DFT results

Compound  Symmetry  System  Functional  VBM depth below vacuum [eV]
Fe$_{2}$MoO$_{6}$  Pbcn, no. 60  (010) surface plane  r²SCAN+U  6.20
HfSnS$_{3}$  Cmc2$_{1}$, no. 36  (010) surface plane  r²SCAN+rVV10  5.35
Ti$_{2}$Ta$_{2}$O$_{9}$  I4$_{1}$/amd, no. 141  (103) surface plane  DFT-r2SCAN  7.24
Cd$_{6}$InSb$_{4}$I$_{3}$  Fm-3m, no. 225  (111) surface plane  r²SCAN+rVV10  5.61
BeInAsTe  R3m  (11-20) surface  r²SCAN+rVV10  5.35
K$_{3}$NaBe$_{2}$F$_{8}$  P-3m1, no. 164  (0001) surface plane  DFT-r2SCAN  8.00
zirconium(IV) nitride  Pnma, no. 62  (100) surface plane  DFT-r2SCAN  5.69
wurtzite beryllium oxide  P6$_{3}$mc, no. 186  (10-10) surface plane  DFT-r2SCAN  7.35
La$_{2}$MoO$_{6}$  I4$_{1}$/acd, no. 142  (116) surface plane  DFT-r2SCAN  6.33
ScSiS$_{3}$  R-3, no. 148  (0001) surface plane  DFT-r2SCAN  6.53
RaPbF$_{6}$  Cmme, no. 67  (201) surface plane  DFT-r2SCAN  8.73
sodium yttrium oxide  R-3m, no. 166  (10-14) surface plane  DFT-r2SCAN  4.62
strontium tungstate  I4$_{1}$/amd, no. 141  (100) surface plane  r²SCAN+rVV10  7.70
calcium manganite  R-3, no. 148  (0001) surface plane  r²SCAN+U  4.22
BaPdO$_{3}$  P6$_{3}$cm, no. 185  (11-20) surface plane  DFT-r2SCAN  3.99
AgSi$_{2}$P$_{3}$  Cmc2$_{1}$, no. 36  (100) surface plane  DFT-r2SCAN  4.91